First-principles data

PET-MAD-S 1.6 (machine-learned potential) predicts that boron at the germanium position (B$_\text{Ge}$) in half-Heusler ZrNiGe [F$\bar{4}$3m] (on 1 of 8 sublattice sites) has a substitution energy E$_{sub}$ of 2.40 eV.
PBEsol gives iron at the platinum position (Fe$_\text{Pt}$) in orthorhombic HfPtSi [Pnma] (on 1 of 8 sublattice sites) (remark: doubtful) a substitution energy E$_{sub}$ of 1.10 eV.
PBEsol predicts that antimony at the tellurium position (Sb$_\text{Te}$) (next to 4 Hg) in orthorhombic MgCd$_{2}$Hg$_{2}$Te$_{5}$ [F222] (on 1 of 15 sublattice sites) has a substitution energy E$_{sub}$ of 0.99 eV.
SG4 gives lead at the barium position (Pb$_\text{Ba}$) in tetragonal BaLa$_{2}$ZnO$_{5}$ [I4/mcm] (on 1 of 4 sublattice sites) (remark: doubtful: it includes the strain energy of another functional's geometry) a substitution energy E$_{sub}$ of 4.00 eV.
HSE06 gives arsenic at the tellurium position (As$_\text{Te}$) in orthorhombic Cu$_{2}$CdGeSe$_{2}$Te$_{2}$ [Fmm2] (on 1 of 8 sublattice sites) a substitution energy E$_{sub}$ of 1.06 eV.
r2SCAN gives gallium at the beryllium position (Ga$_\text{Be}$) in trigonal NaLiBe$_{2}$P$_{2}$ [P$\bar{3}$m1] (on 1 of 8 sublattice sites) a substitution energy E$_{sub}$ of 1.38 eV.
PBEsol gives silver at the copper position (Ag$_\text{Cu}$) in monoclinic CuWO$_{3}$F$_{2}$ [P2$_{1}$/m] (on 1 of 4 sublattice sites) a substitution energy E$_{sub}$ of 1.20 eV.
PBEsol predicts that Na substituting for Sr in SrZnF5 [C2/c] (1 in 4) has a substitution energy E$_{sub}$ of 6.84 eV.
r2SCAN+D3(BJ)-ATM gives sulfur at the selenium position (S$_\text{Se}$) in hexagonal Zr$_{2}$Se [P6$_{3}$/mmc] (on 1 of 8 sublattice sites) a substitution energy E$_{sub}$ of -0.66 eV.
r2SCAN gives lithium at the tin position (Li$_\text{Sn}$) in orthorhombic Ag$_{2}$SnTiS$_{4}$ [Pmn2$_{1}$] (on 1 of 4 sublattice sites) a substitution energy E$_{sub}$ of -1.44 eV.
r2SCAN+D4 predicts that oxygen at the nitrogen position (O$_\text{N}$) in orthorhombic CsC$_{2}$N$_{2}$I$_{3}$ [Pmmn] (on 1 of 8 sublattice sites) has a substitution energy E$_{sub}$ of -1.66 eV.
PET-OMAD-S (machine-learned potential) predicts that As substituting for Se (site 4 of 6) in Cu3GaAl2Se6 [C2] (1 in 12) has a substitution energy E$_{sub}$ of 1.11 eV.